Compound, Case, Functional, Remark, Result
HfSSe (S-Hf-Se from the bottom) on HfSe2 at an upper-layer sliding of 5/12 of the long cell diagonal from AbC CbA stacking, "sites lettered from the bottom, anions in capitals, strained to a common lattice, AbC AcB is at 1/3", r2SCAN+rVV10, not checked against measurements, total energy minus that of the AbC AcB-stacked structure 6.96 meV per unit cell; vertical distance between the nearest atomic planes of adjacent layers 3.193 Å; ΔV (top vacuum − bottom vacuum) -34.1 mV
"antiparallel heterostructure with CdI2-type ZnBr2 as the upper layer and SnSe2 as the lower layer, AbC BaC stacked", "sites lettered from the bottom, anions in capitals, strained to a common lattice", optB86b-vdW, not checked against measurements; sensitive to the choice of valence shells, total energy minus that of the AbC AcB-stacked structure 2.35 meV per unit cell; vertical distance between the nearest atomic planes of adjacent layers 3.184 Å
PtSSe (Se-Pt-S from the bottom) on SnS2 at an upper-layer sliding of 7/12 of the long cell diagonal from AbC CbA stacking, "sites lettered from the bottom, anions in capitals, strained to a common lattice, AbC AcB is at 1/3", r2SCAN+rVV10, not checked against measurements, total energy minus that of the AbC AcB-stacked structure 17.84 meV per unit cell; vertical distance between the nearest atomic planes of adjacent layers 3.213 Å; ΔV (top vacuum − bottom vacuum) -828.6 mV
"SnSSe-on-PtSe2 bilayer with the SnSSe layer ordered S-Sn-Se upward, in the intermediate stacking midway between AbC AcB and AbC BaC", "sites lettered from the bottom, anions in capitals, strained to a common lattice", LDA, "not checked against measurements; rough, as the gap is nearly or fully closed", total energy minus that of the AbC AcB-stacked structure 14.82 meV per unit cell; vertical distance between the nearest atomic planes of adjacent layers 2.869 Å; ΔV (top vacuum − bottom vacuum) 269.9 mV